When the ordered Ta0.875Nb0.125 (100) surface (space group I4/mmm) (7.0 Å film) is calculated with DFT (LDA) (remark: doubtful: it includes the strain energy of another functional's geometry), the specific surface energy is 2.87 J m-2.
We ran SevenNet-0 (machine-learned potential) on the Pb4GeSe5 (100) surface (space group I4) (9.5 Å film) and found that its specific surface energy is 0.18 J m-2.
When the (101) surface of La5Ag4Cu (space group P4/mmm) (14.5 Å film) is calculated with vdW-DF-cx (remark: doubtful: it includes the strain energy of another functional's geometry), the specific surface energy is 1.25 J m-2.
We ran HISS on the Y2IrSi2 (010) surface (space group C2/m) (6.3 Å film) (remark: doubtful: it includes the strain energy of another functional's geometry) and found that its specific surface energy is 1.91 J m-2.
When the Au3Sn2Ge2 (001) surface (space group C2/m) (12.5 Å film) is calculated with DFT-PBEsol, the specific surface energy is 0.84 J m-2.
When the ordered RuGe0.25Si0.75 (110) surface (space group P4/mmm) (10.4 Å film) is calculated with SG4 (remark: doubtful: it includes the strain energy of another functional's geometry), the specific surface energy is 1.94 J m-2.
We ran MS-B86bl on the PtNi2 (010) surface (space group Cmcm) (11.0 Å film) (remark: doubtful: it includes the strain energy of another functional's geometry) and found that its specific surface energy is 2.14 J m-2.
We ran DFT-PBEsol on the TaNbWMo (110) surface (space group P4mm) (11.3 Å film) and found that its specific surface energy is 3.00 J m-2.
We ran DFT (LDA) on the Cr2NiB2 (100) surface (space group Immm) (10.6 Å film) (remark: doubtful: it includes the strain energy of another functional's geometry) and found that its specific surface energy is 4.49 J m-2.
We ran SOGGA on the Rh5Cu (110) surface (space group P4/mmm) (7.6 Å film) (remark: doubtful: it includes the strain energy of another functional's geometry) and found that its specific surface energy is 2.86 J m-2.
When the HfTa2C2 (010) surface (space group Immm) (4.3 Å film) is calculated with r²SCAN+D3(BJ)+SOC, the specific surface energy is 2.80 J m-2.
When the CaZn2GaAl (100) surface (space group I-4m2) (8.1 Å film) is calculated with DFT (LDA) (remark: doubtful: it includes the strain energy of another functional's geometry), the specific surface energy is 1.33 J m-2.
When the TaRu2 (001) surface (space group I41/amd) (18.0 Å film) is calculated with WC (remark: doubtful: it includes the strain energy of another functional's geometry), the specific surface energy is 3.09 J m-2.
We ran DFT (r2SCAN) on the LaPdCuSn2 (010) surface (space group P21/m) (13.4 Å film) and found that its specific surface energy is 1.05 J m-2.
When the (101) surface of Ta4NbW5 (space group P4/mmm) (9.4 Å film) is calculated with r²SCAN+SOC (remark: doubtful: it includes the strain energy of another functional's geometry), the specific surface energy is 3.62 J m-2.
We ran DFT-PBEsol on the Rh6CoPt2 (100) surface (space group C2/m) (21.6 Å film) and found that its specific surface energy is 2.93 J m-2.